Simulation summary

Task: estimate the HSE06 with spin–orbit coupling result for electrons in MgGeF6 (Fm-3m).
Answer: highest power factor over relaxation time (300 K) 3.2 ×10¹⁰ W/(m K² s), highest power factor over relaxation time (600 K) 8.8 ×10¹⁰ W/(m K² s) and highest power factor over relaxation time (900 K) 16 ×10¹⁰ W/(m K² s)

Task: estimate the r2SCAN with spin–orbit coupling result for electrons in the conduction band of CuGaSeS (Cc, no. 9).
Answer: highest power factor over relaxation time (300 K) 1.4 ×10¹⁰ W/(m K² s), highest power factor over relaxation time (600 K) 3.8 ×10¹⁰ W/(m K² s) and highest power factor over relaxation time (900 K) 7.2 ×10¹⁰ W/(m K² s)

Q: What does r2SCAN+rVV10 give for Cs2LiTlCl6 (Fm-3m, no. 225) (remark: without LO-TO splitting)?
A: The top optical phonon is 274 cm⁻¹.

Q: What does r2SCAN meta-GGA give for SrSn3O4 (P-62c) (remark: signs depend on the cell's orientation)?
A: The second-harmonic coefficient (d11) is -5.89 pm/V.

Task: estimate the r2SCAN meta-GGA result for BaSeO4 (I41/a, no. 88) (T/K = 300).
Answer: frequency below which heat is carried (50%) 45 cm-1 and frequency below which heat is carried (90%) 133 cm-1

Q: What does HSE06 with spin–orbit coupling give for trigonal Te (P3121)?
A: The undoped carriers of each sign (300 K) is 1.9e+15 per cm³, the undoped carriers of each sign (600 K) is 2.6e+17 per cm³ and the undoped carriers of each sign (900 K) is 2.7e+18 per cm³.

Task: estimate the HSE06 with spin–orbit coupling result for electrons in the conduction band of Hg2TeO3 (Pma2, no. 28).
Answer: Seebeck coefficient at 600 K (doping 1e+18 per cm³) -595 μV/K, Seebeck coefficient at 600 K (doping 1e+19 per cm³) -397 μV/K, Seebeck coefficient at 600 K (doping 1e+20 per cm³) -208 μV/K and Seebeck coefficient at 600 K (doping 1e+21 per cm³) -76 μV/K

Q: What does r2SCAN+U and HSE06 give for ScTi2O5 (Cc, no. 9)?
A: The largest longitudinal e is 0.50 C/m², the largest longitudinal d is 2.3 pC/N, the largest shear d is 4.8 pC/N, the size of hydrostatic d is 0.8 pC/N, the largest longitudinal g is 11.7 mV m/N and the largest thickness coupling k2 is 0.4 %.